First-principles data

- amorphous oxide of In and Ga in the atomic ratio 1:5, O atom (bonded to 1 In and 2 Ga; 3.36 Å from the defect) at interstitial H (charge -1; as H on metal; nearest metals Ga at 1.5 Å, Ga at 3.0 Å, Ga at 3.0 Å, Ga at 3.2 Å and Ga at 3.3 Å): DFT-r2SCAN (remark: such values missed their lab check; a learned potential made the glass; usually not the lowest form at this charge) ¹⁷O C_Q 5.19 MHz, quadrupolar asymmetry parameter ηQ 0.71
- amorphous Ga-Zn oxide (Ga:Zn = 2:1), O atom (bonded to 2 Ga and 1 Zn; 2.95 Å from the defect) at an O vacancy holding one H (charge +1; as H on metal; the missing O was bonded to 3 Ga; nearest metals Ga at 1.8 Å, Ga at 1.9 Å, Ga at 2.9 Å, Ga at 3.5 Å and Zn at 3.5 Å): DFT-r2SCAN (remark: such values missed their lab check; a learned potential made the glass) ¹⁷O C_Q 5.98 MHz, quadrupolar asymmetry parameter ηQ 0.10
- amorphous oxide of In and Zn in the atomic ratio 1:3, O atom (bonded to 1 In and 3 Zn at 1.89 to 2.10 Å), defect-free, quenched sample 7: LAK on r2SCAN geometries (remark: such values missed their lab check; a learned potential made the glass) ¹⁷O C_Q -3.68 MHz
- amorphous In-Ga-Zn oxide (In:Ga:Zn = 2:3:1), O atom (bonded to 2 In and 1 Ga; 3.17 Å from the defect) at an O vacancy holding two H (charge +2; as one H on metal and a hydroxyl; the missing O was bonded to 1 In and 2 Ga; nearest metals Ga at 1.9 Å, In at 1.9 Å, Ga at 3.1 Å, Ga at 3.2 Å and Ga at 3.6 Å): DFT-r2SCAN (remark: such values missed their lab check; a learned potential made the glass; includes a lasting rearrangement of the glass) ¹⁷O C_Q 5.42 MHz, quadrupolar asymmetry parameter ηQ 0.15
- amorphous In-Ga-Zn-O (In:Ga:Zn = 5:1:6), O atom (bonded to 1 Ga and 2 Zn; 3.09 Å from the defect) at an O vacancy holding one H (charge -1; as H on metal; the missing O was bonded to 3 In and 1 Ga; nearest metals In at 2.2 Å, In at 2.6 Å, Ga at 2.7 Å, In at 2.8 Å and In at 3.3 Å): LAK on r2SCAN geometries (remark: such values missed their lab check; a learned potential made the glass; it may ionize in a larger cell; metals trap two of the electrons, and in HSE06 such forms are almost never as stable as charge +1) ¹⁷O C_Q 5.48 MHz
- amorphous In-Ga-Zn-O (In:Ga:Zn = 5:1:3), O atom (bonded to 1 In and 3 Zn; 3.84 Å from the defect) at an O vacancy holding one H (charge -1; as H on metal; the missing O was bonded to 3 In and 1 Zn; nearest metals In at 2.0 Å, In at 2.0 Å, Zn at 2.3 Å, In at 2.5 Å and In at 3.7 Å): LAK on r2SCAN geometries (remark: such values missed their lab check; a learned potential made the glass; it may ionize in a larger cell; metals trap two of the electrons, and in HSE06 such forms are almost never as stable as charge +1) ¹⁷O C_Q -1.42 MHz
- amorphous In-Ga-Zn-O (In:Ga:Zn = 2:1:1), O atom (bonded to 1 In and 2 Ga; 3.18 Å from the defect) at an O vacancy with one H 2.2 Å away (charge -1; as H on metal; the missing O was bonded to 1 In and 2 Ga; the metals nearest to the vacant site are Ga at 1.0 Å, Ga at 1.8 Å, In at 2.7 Å, In at 3.0 Å and Zn at 3.4 Å): LAK on r2SCAN geometries (remark: such values missed their lab check; a learned potential made the glass; metals trap two of the electrons, and in HSE06 such forms are almost never as stable as charge +1) ¹⁷O C_Q -3.39 MHz
- amorphous In-Ga-Zn oxide (In:Ga:Zn = 2:1:3), O atom (bonded to 1 Ga and 3 Zn; 3.59 Å from the defect) at an O vacancy (charge +2; the missing O was bonded to 3 In and 1 Zn; nearest metals In at 2.1 Å, In at 2.4 Å, In at 2.7 Å, Zn at 2.8 Å and Zn at 3.4 Å): DFT-r2SCAN (remark: such values missed their lab check; a learned potential made the glass; includes a lasting rearrangement of the glass) ¹⁷O C_Q -2.64 MHz, quadrupolar asymmetry parameter ηQ 0.59
- amorphous In-Ga-Zn-O (In:Ga:Zn = 3:1:1), O atom (bonded to 3 In and 1 Ga; 2.59 Å from the defect) at an O vacancy with one H 2.8 Å away (charge -1; as H on metal; the missing O was bonded to 3 In and 1 Ga; the metals nearest to the vacant site are Ga at 1.4 Å, In at 2.0 Å, In at 2.5 Å, In at 3.6 Å and Ga at 3.9 Å): LAK on r2SCAN geometries (remark: such values missed their lab check; a learned potential made the glass; metals trap two of the electrons, and in HSE06 such forms are almost never as stable as charge +1) ¹⁷O C_Q 2.64 MHz
- amorphous In-Ga-Zn-O (In:Ga:Zn = 4:1:1), O atom (bonded to 2 Ga and 1 Zn; to 2 Ga and 2 Zn without the defect; 2.63 Å from the defect) at an O vacancy (charge +2; the missing O was bonded to 2 In and 1 Ga; nearest metals In at 2.0 Å, Ga at 2.1 Å, In at 2.7 Å, Zn at 3.1 Å and Ga at 3.1 Å): HSE06 on r2SCAN geometries (remark: such values missed their lab check; a learned potential made the glass) ¹⁷O C_Q -5.29 MHz
- amorphous oxide of Ga and Zn in the atomic ratio 5:1, O atom (bonded to 1 Ga and 2 Zn; to 2 Ga and 1 Zn without the defect; 3.75 Å from the defect) at an O vacancy (charge +2; the missing O was bonded to 2 Ga and 1 Zn; nearest metals Ga at 2.1 Å, Ga at 2.5 Å, Zn at 2.6 Å, Ga at 2.9 Å and Ga at 3.3 Å): DFT-r2SCAN (remark: such values missed their lab check; a learned potential made the glass; includes a lasting rearrangement of the glass; the sign means little, as η is near 1) ¹⁷O C_Q 4.49 MHz, quadrupolar asymmetry parameter ηQ 0.94
- amorphous In-Ga-Zn-O (In:Ga:Zn = 1:4:1), O atom (bonded to 1 In and 2 Ga; to 3 Ga without the defect; 3.50 Å from the defect) at interstitial H (charge +1; as a hydroxyl; nearest metals Ga at 2.4 Å, Ga at 2.6 Å, In at 2.6 Å, Zn at 2.8 Å and In at 3.3 Å): LAK on r2SCAN geometries (remark: such values missed their lab check; a learned potential made the glass; includes a lasting rearrangement of the glass) ¹⁷O C_Q 5.12 MHz
- amorphous oxide of In and Ga in the atomic ratio 1:1, O atom (bonded to 1 In and 2 Ga; 3.52 Å from the defect) at an O vacancy (charge +2; the missing O was bonded to 1 In and 2 Ga; nearest metals Ga at 2.1 Å, In at 2.3 Å, Ga at 2.4 Å, Ga at 3.0 Å and In at 3.5 Å): HSE06 on r2SCAN geometries (remark: such values missed their lab check; a learned potential made the glass) ¹⁷O C_Q 7.32 MHz
- amorphous In-Ga oxide (In:Ga = 1:2), O atom (bonded to 2 In and 2 Ga at 2.06 to 2.23 Å), defect-free, quenched sample 5: r2SCAN with semicore states (remark: such values missed their lab check; a learned potential made the glass) ¹⁷O C_Q 2.44 MHz
- amorphous oxide of In and Ga in the atomic ratio 3:1, O atom (bonded to 3 In and 1 Ga at 2.08 to 2.29 Å), defect-free, quenched sample 5: r2SCAN with semicore states (remark: such values missed their lab check; a learned potential made the glass) ¹⁷O C_Q -3.02 MHz
- amorphous oxide of In and Ga in the atomic ratio 2:1, O atom (bonded to 2 In and 2 Ga; 3.30 Å from the defect) at interstitial H (charge +1; as a hydroxyl; nearest metals In at 2.3 Å, Ga at 2.4 Å, Ga at 2.7 Å, In at 3.0 Å and In at 3.2 Å): DFT-r2SCAN (remark: such values missed their lab check; a learned potential made the glass; the sign means little, as η is near 1) ¹⁷O C_Q -2.07 MHz, quadrupolar asymmetry parameter ηQ 0.95